DFT results

According to GGA-PBEsol, rutile TiO2 with 1 Al for Ti and 1 interstitial H in 8 formula units (lowest arrangement found, (101) film clamped to the lattice of RuO2, space group P1) (remark: not checked against measurements; for one orientation of the dopants; the film keeps a shear from its dopants' order) has an in-plane film strain due to the basal lattice mismatch (positive if tensile) of -2.63 % and an in-plane epitaxial strain applied through c (positive for tension) of 5.41 %.

According to r2SCAN+rVV10, TiO2 in the rutile structure with Al on 1 of the Ti sites and H on 1 of the interstitial sites in 8 formula units (most stable configuration found, (101)-oriented film pseudomorphic on MoO2, P1 symmetry) (remark: not checked against measurements; for one orientation of the dopants; the film keeps a shear from its dopants' order) has an in-plane film strain due to the basal lattice mismatch (positive if tensile) of 5.88 % and an in-plane epitaxial strain applied through c (positive for tension) of -5.50 %.